Simulation summary

| formula | symmetry | system | method | remark | result |
|---|---|---|---|---|---|
| gaseous Ir(EtCp)(C2H4) | - | name: (ethylcyclopentadienyl)(ethylene)iridium | PBE0-D3(BJ)//ωB97X-D3(BJ) | not checked against measurements | IE_v 6.93 eV; adiabatic ionisation potential (AIP) 6.62 eV; vertical electron affinity 0.52 eV; electron affinity (adiabatic) 0.80 eV; anion vertical detachment energy 1.10 eV |
| interstitial vanadium inside the layer in free-standing monolayer 2H-MoSe2 | - | - | HSE06 | such sites, shapes and spins missed their lab check | spin magnetic moment per supercell, charge state -1 2 Bohr magnetons; separation between the V atom and its closest neighbour, Mo, for q = -1 2.34 Å; atomic charge of V by Bader partitioning, total charge -1 1.06 e |
| bare Cu(111) | - | full inhibitor layer of benzotriazole (bound by benzotriazole → C6H4N3* + ½ H2), 1.48 nm² cell, 4.7 molecules per nm² | r2SCAN+rVV10 | - | widest pinhole diameter upon removal of the most weakly adsorbed molecule 2.1 Å; A_vdW/A_surface, with A_vdW the area covered by the molecules' van der Waals spheres 0.97; largest pinhole diameter 0.7 Å; mean top-atom height of the adsorbed molecules above the surface 6.9 Å |
| Si_S defect in a free-standing 1T-HfS2 monolayer | - | - | r2SCAN+rVV10 | a further charge may be stable | thermodynamically stable charge state with the Fermi level at mid-gap 2 e |
| monoclinic HfO$_{2}$ | P2$_{1}$/c, no. 14 | technetium dopant on a hafnium site, total magnetization (μB): 1 for q = -2, 0 for q = -3 | HISS | one charge is never the lowest (negative U); this method missed its lab check | ε(2-/3-) − Ev 6.41 eV; Ec − ε(2-/3-) 0.16 eV |
| lanthanum rhodium phosphide (LaRh2P2) | P4/nmm | geometry optimized at the r²SCAN level | r2SCAN with spin–orbit coupling + Boltzmann transport with a constant relaxation time | the same calculation in r2SCAN missed its lab check on Hall coefficients for a constant mean free path; so anisotropic that a polycrystal's value can lie far from the mean | ordinary Hall coefficient R0 at 295 K in a weak field parallel to a (negative for electron-like carriers) 4.95 ×10⁻¹⁰ m³/C; ordinary part of the weak-field Hall coefficient at 295 K for H//c (RH < 0 if electron-like) 3.89 ×10⁻¹⁰ m³/C; orientation-averaged normal Hall coefficient at 295 K (low field, negative for n-type conduction) 4.60 ×10⁻¹⁰ m³/C |
| gas-phase reaction Ca(dmap)2 → Ca(dmap) + dmap | - | dmap: 1-dimethylamino-2-propoxo | a collision-limit estimate on r2SCAN-D4//PBE0-D3(BJ) | not checked against measurements | log10 of an upper bound on the high-pressure rate constant in s⁻¹ at 200 °C -25.7; log10 of an upper bound on the high-pressure rate constant in s⁻¹ at 300 °C -17.7; log10 of an upper bound on the high-pressure rate constant in s⁻¹ at 400 °C -12.0 |
| P21/c ZrO2 co-doped with 6.25% La and 6.25% Y on the cation sublattice, charge-compensated by vacancies on 3.12% of O sites | - | fully relaxed Zr28La2Y2O62 supercell, one special quasi-random structure | r2SCAN+rVV10 | - | effective coordination number of La 7.0; d_mean(La), bond length 2.421 Å; effective coordination number of Zr 6.5; d_mean(Zr), bond length 2.139 Å; effective coordination number of Y 6.1; d_mean(Y), bond length 2.249 Å |
| (Mg, O)-codoped rock-salt GaN with 4.17% of the cations replaced by Mg and 4.17% of the anions by O | - | fully relaxed Ga46Mg2N46O2 supercell, one special quasi-random structure | r2SCAN | the same calculation in r2SCAN+rVV10 missed its lab check | ΔE vs. wurtzite (B4) 866.0 meV per formula unit |
| surface reaction SiHN(CH3)2_ads → N(CH3)2_ads + SiH_ads at the Co/Si-terminated (100) surface of CoSi | - | - | optB88-vdW//rev-vdW-DF2 | not checked against measurements | ΔrE for separately adsorbed species 0.21 eV |
| indium zinc oxide (amorphous, 1 In per 2 Zn) | - | O atom (bonded to 1 In and 3 Zn; 2.90 Å from the defect) at an O vacancy (charge 0; the missing O was bonded to 2 In and 2 Zn; nearest metals Zn at 1.7 Å, In at 1.8 Å, In at 2.1 Å, Zn at 2.9 Å and Zn at 3.5 Å) | r2SCAN | such values missed their lab check; a learned potential made the glass; it may ionize in a larger cell; the sign means little, as η is near 1 | electric quadrupole coupling constant C_Q of the O-17 nucleus -2.83 MHz; ηQ 0.94 |
| gas-phase reaction [In(NEtMe)]2 → 2 In(NEtMe) | - | - | a collision-limit estimate on ωB97M(2)//PBE0-D3(BJ) | not checked against measurements | log10 of an upper bound on the high-pressure rate constant in s⁻¹ at 200 °C 6.4; log10 of an upper bound on the high-pressure rate constant in s⁻¹ at 300 °C 8.7; log10 of an upper bound on the high-pressure rate constant in s⁻¹ at 400 °C 10.3 |
| cubic diamond (carbon) | - | cobalt in an interstitial position (Co_i), -1 charge state, excluding phonon scattering by free carriers | HSE06 (partly with r2SCAN force constants) + T-matrix and Boltzmann transport | the same calculation in r2SCAN missed its lab check on dopants that give free carriers; from a small supercell, whose images affect the defect strongly | critical defect concentration for a 10% drop in κL at room temperature 8.9e+17 cm⁻³; critical defect concentration for a 50% drop in κL at room temperature 1.2e+19 cm⁻³ |
| ring-opening step cyclo[C(CC)CCHCHCH]* → CCHCHCHCCC* on Al/Ni-terminated NiAl(110) | - | - | RPBE//rev-vdW-DF2 | - | transition-state energy relative to the adsorbed reactant 1.40 eV |
| GeCl4 on clean Si(100)-p(2×2) with buckled dimers | - | molecular adsorbate, areal density 0.85 nm⁻² | r2SCAN+rVV10 | this method missed its lab check; at best metastable, as a reacted form is lower in r2SCAN+rVV10 | energy of adsorption, negative when adsorption is favorable -0.46 eV |
| W in place of one Si atom in the top plane of the Si-terminated CoSi2(111) surface | - | W relaxes off the site | BEEF-vdW on rescaled rev-vdW-DF2 geometries | the same calculation in rev-vdW-DF2 missed its lab check on pure metals; the thin clean slab is slightly more stable with its upper planes slid | substitution energy of W for Si relative to bulk W and bulk Si 1.13 eV; segregation energy relative to the equivalent site 6.1 Å below the surface (negative if this site is favored) 0.23 eV |
| α-ThSi2-type lanthanum disilicide | - | geometry optimized at the r²SCAN level | LAK | - | ballistic conductance per unit area across the (001) plane 0.480 ×10¹⁵ S/m²; ballistic conductance per unit area across the (100) plane 0.522 ×10¹⁵ S/m²; ballistic conductance per unit area across the (110) plane 0.528 ×10¹⁵ S/m²; ballistic conductance per unit area across the (101) plane 0.511 ×10¹⁵ S/m²; ballistic conductance per unit area across the (111) plane 0.527 ×10¹⁵ S/m² |
| bare AlN (10-10) substrate | - | surface Al atom (bonded to 3 N, and to O of the adsorbate; 0.1 Å above the adsorbate-free surface's top heavy atom) beside reacted H2O (split into OH (on Al) and H (on N)), adsorbed at an areal density of 1.08/nm² | r2SCAN ΔSCF on r2SCAN+rVV10 geometries | its lab check passed, but had no case like this; other products may be lower | ΔBE(Al 2p3/2) vs. the substrate peak 0.30 eV; Al 2p3/2 core-level shift excluding final-state screening, relative to the same line of the substrate -0.14 eV; ΔBE_final(Al 2p3/2) vs. substrate peak 0.44 eV |
| an adlayer of EtCp on Si-terminated IrSi(011) (axes b < a < c) | - | 1.57 nm² cell | r2SCAN+rVV10//rev-vdW-DF2 | not checked against measurements | mean formation energy per adsorbate at 0.6 per nm², against CH4(g) and H2(g) 6.42 eV; mean formation energy per adsorbate at 1.3 per nm², against CH4(g) and H2(g) 6.40 eV; mean formation energy per adsorbate at 1.9 per nm², against CH4(g) and H2(g) 6.42 eV; mean formation energy per adsorbate at 2.5 per nm², against CH4(g) and H2(g) 6.41 eV; mean formation energy per adsorbate at 3.2 per nm², against CH4(g) and H2(g) 6.69 eV; mean formation energy per adsorbate at 3.8 per nm², against CH4(g) and H2(g) 6.98 eV |
| CClBr2⁺ + Cl + 2e⁻ channel in electron ionization of gaseous CCl2Br2 | - | - | r2SCAN-D4//ωB97X-D3(BJ) | - | thermochemical onset at 0 K 10.58 eV |
| IGZO | P2/m | substitutional iron impurity at the gallium site (Fe_Ga), Ga and Zn ordered in rows, charge +1, spin 2, about Cs symmetry, nucleus: O with 1 Fe at 1.83 Å and 2 Zn at 2.00 Å, 1.83 Å from the atom with the most spin | DD-PBE0 on HSE06 geometries | - | isotropic hyperfine interaction with the oxygen-17 nucleus -12.7 MHz; ¹⁷O anisotropic hfi parameter (A∥ − a)/2 1.08 MHz; spin-up minus spin-down electron count in the atom's Voronoi cell 0.157 electrons |
| amorphous SiO2 with 4.1 OH per 100 Å² of surface | - | reaction O-H* + HfCl4 → O-HfCl3* + HCl at a full inhibitor layer of CF3COOH (bound by CF3COOH + OH* → C2O2F3* + H2O; 3.4 per nm²), 1.45 nm² surface unit cell | rev-vdW-DF2//r2SCAN+rVV10 | not checked against measurements; one patch of a glass that a learned potential made; the slab has a lower form | ETS − E(separated reactants) 0.82 eV; surface reaction barrier starting from the adsorbed state 1.34 eV; ΔETS = ETS(with inhibitor) − ETS(without inhibitor), best site on each surface 1.28 eV; adsorbed-product state energy with respect to the isolated reactants 0.80 eV; reaction energy from the separated reactants to the separated products 0.69 eV |
| a-Si3N4 slab terminated by NH2 (4.3 nm⁻²) and NH (4.3 nm⁻²) | - | reaction PH3 → PH2* + H* (with the H going to the surface's N, opening one of the surface's Si-N bonds), 10 Pa gas pressure, 1.16 nm² cell | transition-state theory on HSE06-D3(BJ)//r2SCAN+rVV10 | r2SCAN+rVV10 missed its lab check on sticking probabilities; an unconfirmed saddle; its edge-sharing tetrahedra may be unusually reactive; one patch of a glass that a learned potential made; the product can fall back, so it assumes a further step that takes 1 s; the saddle may be that of another motion; the slab has a lower form; with estimated vibrations | log₁₀ of the net reaction rate per surface site (s⁻¹) at 150 °C, side reactions ignored -11.8; log₁₀ of the net reaction rate per surface site (s⁻¹) at 250 °C, side reactions ignored -11.7; log₁₀ of the net reaction rate per surface site (s⁻¹) at 350 °C, side reactions ignored -11.6; log₁₀ of the net reaction rate per surface site (s⁻¹) at 450 °C, side reactions ignored -11.6 |
| one F atom replacing one O atom in amorphous In-Ga-Zn oxide (In:Ga:Zn atomic ratio 2:3:1) | - | O site with bond lengths of 1.86, 2.06 Å (O–Ga) and 2.20, 2.23 Å (O–In) before defect formation, εF at the CBM, μ = ½E(F2) and ½E(O2) | HSE06 (relaxed in HSE06) | a learned potential made the glass; not checked against measurements; one site in one model; includes a lasting rearrangement of the glass | E_f (q = -1) 0.86 eV |